Task: estimate the rev-vdW-DF2 on r2SCAN+rVV10 geometries result for one N2 molecule in amorphous Ta2O5 (at one cell's lowest site, centred 2.46 Å from the nearest atom of the undisturbed glass, closest contact N to O 2.53 Å) (remark: not checked against measurements; a learned potential made the glass).
Answer: incorporation energy E_inc (free-gas reference, negative means bound) 0.38 eV